[PET-OMAD-S (machine-learned potential)] Ca3La (space group Pm-3m): ΔH_mix from the Fm-3m end members Ca and La = 126.1 meV/atom